Simulation summary

We ran r2SCAN meta-GGA on U2Re3Si5 [P4/mnc] and found that its mean energy of a set of vacancies is 2.14 eV.

When HgZn4Se4S [Imm2] is calculated with r2SCAN meta-GGA, the magnetic moment is 0.00 μB/atom.

We ran r2SCAN+rVV10 on MgHf2N3 [Pnma] and found that its density is 10.53 g/cm³, its energy above competing phases is 4 meV/atom, its cohesive energy is 6.78 eV/atom and its states at Fermi level is 0.15 per eV per atom.

We ran r2SCAN+rVV10 on SrSn3Se4 [Pm-3m] and found that its density is 5.66 g/cm³, its cohesive energy is 3.79 eV/atom and its states at Fermi level is 0.006 per eV per atom.

When CaTi3O [Cmcm] is calculated with r2SCAN meta-GGA, the volume is 18.6 Å³/atom.

When Li3Al2CrO6 [C2/m] is calculated with HSE06 hybrid DFT, the calculated least direct gap is 5.81 eV.

When C49 HfSi2 [Cmcm] (no spin) is calculated with r2SCAN meta-GGA, the density is 8.02 g/cm³, the cohesive energy is 5.82 eV/atom and the states at Fermi level is 0.212 per eV per atom. As measured, HfSi2 (Cmcm) has a density of 8.02 g/cm³.

When Nb10C7 [C2/m] is calculated with r2SCAN+rVV10, the density is 7.65 g/cm³, the energy above competing phases is 48 meV/atom, the cohesive energy is 7.79 eV/atom and the states at Fermi level is 0.34 per eV per atom.